Computed values

## the reaction Rh(MeCp)(chd)* → Rh(cyclo[C(CH2)CHCHCHCH])(chd)* + H* on Rh(211) precovered with 7.9 O per nm², 1.78 nm² cell, chd: 1,3-cyclohexadiene
harmonic transition-state theory on RPBE//rev-vdW-DF2 results
remark: the layer rearranges into a higher form than its reference, and a lower one may exist; may be too fast, as any rise to the separated fragments isn't counted
base-10 logarithm of the reaction probability per incident gas molecule at 300 °C, if not blocked by the layer: -29.8

## the reaction Ru(C6H6)(chd)* → Ru(cyclo[CH2CHCHCHCHCH])(C6H6)* + H* on Ru(10-15) precovered with 5.9 O per nm², 1.69 nm² cell, chd: 1,3-cyclohexadiene
harmonic transition-state theory on RPBE//rev-vdW-DF2 results
remark: the barrier may be far too high, as the path may not begin at the reactant's lowest pose; the layer rearranges into a higher form than its reference, and a lower one may exist; the search may have missed a lower arrangement of the layer; the barrier may be too low, as DFT didn't follow the whole path; may be too fast, as any rise to the separated fragments isn't counted
base-10 logarithm of the reaction probability per incident gas molecule at 300 °C, if not blocked by the layer: -7.2

## splitting of Ta(CH₃)₃Cl₂* into Ta(CH₃)₂Cl₂* and CH₃* on the silicon-terminated (10-12) face of TaSi₂ already carrying 13.8 adsorbed hydrogen atoms per square nanometer, in-plane cell area 1.53 nm²
harmonic transition-state theory on RPBE//rev-vdW-DF2 results
remark: the surface itself rearranges; may be too fast, as any rise to the separated fragments isn't counted
base-10 logarithm of the reaction probability per incident gas molecule at 300 °C, if not blocked by the layer: -21.9

## Ir(hfac)(CO)₂* → Ir(CF₃C(O)CC(CF₃)O)(CO)₂* + H* step on an iridium(211) surface precovered with 7.7 CO per nm², 1.82 nm² cell, hfac: hexafluoroacetylacetonate
harmonic transition-state theory on optB88-vdW//rev-vdW-DF2 results
remark: the same calculation in rev-vdW-DF2 missed its lab check on clean surfaces' barriers; may be too fast, as any rise to the separated fragments isn't counted
base-10 logarithm of the reaction probability per incident gas molecule at 300 °C, if not blocked by the layer: -7.6

## splitting of surface-bound SiH₃N(CH₃)₂ into surface-bound SiH₂N(CH₃)₂ and H on the Ni/Si-terminated (111) face of NiSi already carrying 8.6 CO adsorbates per square nanometer, in-plane cell area 1.16 nm²
harmonic transition-state theory on r2SCAN+rVV10//rev-vdW-DF2 results
remark: the same calculation in rev-vdW-DF2 missed its lab check on clean surfaces' barriers; the barrier may be too high, as the path starts above the reactants' lowest state; the surface itself rearranges; the layer rearranges into a higher form than its reference, and a lower one may exist; may be too fast, as any rise to the separated fragments isn't counted
base-10 logarithm of the reaction probability per incident gas molecule at 300 °C, if not blocked by the layer: -9.2

## reaction Ru(tmm)(CO)3* → Ru(CH2C(CH)CH2)(CO)3* + H* on Al-terminated RuAl(100) precovered with 14.9 Al per nm², 1.61 nm² cell, tmm: trimethylenemethane
harmonic transition-state theory on optB88-vdW//rev-vdW-DF2 results
remark: the same calculation in rev-vdW-DF2 missed its lab check on clean surfaces' barriers; the surface itself rearranges; the layer is metastable; a lower path, on which other bonds change too, may exist; may be too fast, as any rise to the separated fragments isn't counted
log10 of the reactive sticking coefficient at 300 °C: -0.6

## H transfer to the surface, Mo((CH₃)₃CN)2(N(CH₃)₂)2* → Mo(CH₃C(CH₂)(CH₃)N)((CH₃)₃CN)(N(CH₃)₂)2* + H*, on the (321) surface of molybdenum carrying 9.0 preadsorbed NH per nm², in-plane cell area 1.67 nm²
harmonic transition-state theory on rev-vdW-DF2 results
remark: this method missed its lab check on clean surfaces' barriers; the barrier may be far too high, as the path may not begin at the reactant's lowest pose; the search may have missed a lower arrangement of the layer; any barrier to entering the layer is left out; may be too fast, as any rise to the separated fragments isn't counted
base-10 logarithm of the reaction probability per incident gas molecule at 300 °C, if not blocked by the layer: -7.8

## reaction Co(tmeda)Cl2* → Co(CH3N(CH2)CH2CH2N(CH3)CH3)Cl2* + H* on Si-terminated CoSi2(111) precovered with 5.4 CH3 per nm², 1.49 nm² cell, tmeda: tetramethylethylenediamine
harmonic transition-state theory on r2SCAN+rVV10//rev-vdW-DF2 results
remark: the same calculation in rev-vdW-DF2 missed its lab check on clean surfaces' barriers; the surface itself rearranges; any barrier to entering the layer is left out; may be too fast, as any rise to the separated fragments isn't counted
base-10 logarithm of the reaction probability per incident gas molecule at 300 °C, if not blocked by the layer: -1.2

## the reaction Cu(P(CH3)3)(acac)* → Cu(P(CH3)3)* + acac* on Al-terminated θ-CuAl2(001) precovered with 1.6 acac per nm², 1.83 nm² cell, acac: acetylacetonate
harmonic transition-state theory on optB88-vdW//rev-vdW-DF2 results
remark: the same calculation in rev-vdW-DF2 missed its lab check on clean surfaces' barriers; the layer rearranges into a higher form than its reference, and a lower one may exist; any barrier to entering the layer is left out; only an estimate, as no saddle converged; may be too fast, as any rise to the separated fragments isn't counted
base-10 logarithm of the reaction probability per incident gas molecule at 300 °C, if not blocked by the layer: 0.0

## splitting of surface-bound SiH₂I₂ into surface-bound SiH₂I and I on the Co/Si-terminated (100) face of CoSi already carrying 3.4 CH₂CHCH₂ adsorbates per square nanometer, in-plane cell area 1.17 nm²
harmonic transition-state theory on optB88-vdW//rev-vdW-DF2 results
remark: the same calculation in rev-vdW-DF2 missed its lab check on clean surfaces' barriers; the barrier may be too high, as the path starts above the reactants' lowest state; the layer rearranges into a higher form than its reference, and a lower one may exist
base-10 logarithm of the reaction probability per incident gas molecule at 300 °C, if not blocked by the layer: 0.0

## AlH(CH₃)₂* → AlH(CH₃)* + CH₃* step on a mixed Al/Sc-terminated Al₃Sc(111) slab carrying 8.6 co-adsorbed Cl per nm², in-plane cell area 1.16 nm²
harmonic transition-state theory on rev-vdW-DF2 results
remark: this method missed its lab check on clean surfaces' barriers; any barrier to entering the layer is left out
base-10 logarithm of the reaction probability per incident gas molecule at 300 °C, if not blocked by the layer: -5.8

## the reaction AlCl* → Al* + Cl* on Al/Rh-terminated RhAl(110) precovered with 7.9 P per nm², 1.01 nm² cell
harmonic transition-state theory on RPBE//rev-vdW-DF2 results
remark: the layer has a lower arrangement that the search missed; the barrier may be too high, as the path starts above the reactants' lowest state; the surface itself rearranges; counts from the reactant's rearranged layer; the top may be too high, as its layer is in a higher form than the reactant's; the search may have missed a lower arrangement of the layer
log10 of the reactive sticking coefficient at 300 °C: -9.2

## the reaction SiH4* → SiH3* + H* on Si-terminated NbSi2(10-12) precovered with 3.9 N(CH3)2 per nm², 1.53 nm² cell
harmonic transition-state theory on r2SCAN+rVV10//rev-vdW-DF2 results
remark: the same calculation in rev-vdW-DF2 missed its lab check on clean surfaces' barriers; the layer rearranges into a higher form than its reference, and a lower one may exist; any barrier to entering the layer is left out
base-10 logarithm of the reaction probability per incident gas molecule at 300 °C, if not blocked by the layer: -0.4

## dissociation of adsorbed SiHCl₃ into adsorbed SiCl₃ and H on F-covered, Si-terminated tetragonal WSi₂(112) (14.5 F nm⁻²), in-plane cell area 1.24 nm²
harmonic transition-state theory on optB88-vdW//rev-vdW-DF2 results
remark: the same calculation in rev-vdW-DF2 missed its lab check on clean surfaces' barriers; the layer has a lower arrangement that the search missed; the surface itself rearranges; counts from the reactant's rearranged layer; may include a further rebuilding of the surface; the barrier may be too low, as DFT didn't follow the whole path; may be too fast, as any rise to the separated fragments isn't counted
base-10 logarithm of the reaction probability per incident gas molecule at 300 °C, if not blocked by the layer: -13.6

## SiHCl₃* → SiCl₃* + H* step on Si-terminated t-MoSi₂(112) at a C₆H₆ precoverage of 1.8 nm⁻², in-plane cell area 1.65 nm²
harmonic transition-state theory on RPBE//rev-vdW-DF2 results
remark: any barrier to entering the layer is left out; only an estimate, as no saddle converged; may be too fast, as any rise to the separated fragments isn't counted
base-10 logarithm of the reaction probability per incident gas molecule at 300 °C, if not blocked by the layer: -12.5

## RuCl₄(ad) → RuCl₃(ad) + Cl(ad) on RuSi(110) (CsCl prototype, Ru/Si-terminated) with Ru precoverage 16.5 nm⁻², in-plane cell area 0.97 nm²
harmonic transition-state theory on rev-vdW-DF2 results
remark: this method missed its lab check on clean surfaces' barriers; the program warned about an electronic state; may be too fast, as any rise to the separated fragments isn't counted
log10 of the reactive sticking coefficient at 300 °C: 0.0

## reaction AlH3(N(CH3)3)* → AlH3* + N(CH3)3* on Al/Co-terminated CoAl(110) precovered with 6.6 Cl per nm², in-plane cell area 0.91 nm²
harmonic transition-state theory on RPBE//rev-vdW-DF2 results
remark: no saddle was found on the path; may be too fast, as any rise to the separated fragments isn't counted
base-10 logarithm of the reaction probability per incident gas molecule at 300 °C, if not blocked by the layer: 0.0

## Ni(CO)₄* ⟶ Ni(CO)₃* + CO* on Al/Ni-terminated NiAl(110) with a CH₃CH(CH₂)CH₃ areal density of 2.1 per nm², in-plane cell area 0.94 nm²
harmonic transition-state theory on r2SCAN+rVV10//rev-vdW-DF2 results
remark: the same calculation in rev-vdW-DF2 missed its lab check on clean surfaces' barriers; no saddle, as the path falls straight to the products; may be too fast, as any rise to the separated fragments isn't counted
base-10 logarithm of the reaction probability per incident gas molecule at 300 °C, if not blocked by the layer: 0.0

## reaction SiH3N(CH3)2* → SiH2N(CH3)2* + H* on Si-terminated MnP-type RhSi(011) (axes b < a < c) precovered with 3.8 PF3 per nm², in-plane cell area 1.58 nm²
harmonic transition-state theory on r2SCAN+rVV10//rev-vdW-DF2 results
remark: the same calculation in rev-vdW-DF2 missed its lab check on clean surfaces' barriers; the layer rearranges into a higher form than its reference, and a lower one may exist; may be too fast, as any rise to the separated fragments isn't counted
base-10 logarithm of the reaction probability per incident gas molecule at 300 °C, if not blocked by the layer: 0.0

## the reaction Si3H8* → SiH3SiH2SiH2* + H* on Si-terminated IrSi(011) (axes b < a < c) precovered with 2.5 CH2CHCH2 per nm², 1.57 nm² cell
harmonic transition-state theory on r2SCAN+rVV10//rev-vdW-DF2 results
remark: the same calculation in rev-vdW-DF2 missed its lab check on clean surfaces' barriers; the saddle has no imaginary mode on a rigid slab; the layer rearranges into a higher form than its reference, and a lower one may exist; any barrier to entering the layer is left out; the saddle is mainly another motion than the bond's breaking
base-10 logarithm of the reaction probability per incident gas molecule at 300 °C, if not blocked by the layer: -6.4

## C54-TiSi₂(111) surface step SiH₂I₂(a) → SiHI₂(a) + H(a) (Si-terminated, 10.3 CH₃/nm² preadsorbed), in-plane cell area 1.36 nm²
harmonic transition-state theory on r2SCAN+rVV10//rev-vdW-DF2 results
remark: the same calculation in rev-vdW-DF2 missed its lab check on clean surfaces' barriers; the layer has a lower arrangement that the search missed; the surface itself rearranges; counts from the reactant's rearranged layer; may include a further rebuilding of the surface; the barrier may be too low, as DFT didn't follow the whole path
base-10 logarithm of the reaction probability per incident gas molecule at 300 °C, if not blocked by the layer: -13.2